Computed values

At the r2SCAN meta-GGA level, ordered Mg0.5Hg0.5S (space group R3m) shows a frequency of the lowest Γ-point optical mode (negative values denote imaginary frequencies) of 44.72 cm⁻¹, a lattice contribution to the thermal conductivity normal to the c axis at 300 K of 4.321 W/m-K and an isotopically pure lattice thermal conductivity κ_pure at 300 K, averaged over x, y and z of 3.477 W/m-K. At the DFT (PBEsol) level, TaCu2Zn3 (space group P4/mmm) shows a frequency of the lowest Γ-point optical mode (negative values denote imaginary frequencies) of 92.69 cm⁻¹, a basal-plane resistivity due to electron-phonon scattering at 300 K of 9.962 μΩ-cm, a 300 K lattice-scattering resistivity along c of 18.52 μΩ-cm, an EPC constant λ of 0.399 and an electron MFP at 300 K of 9.033 nm.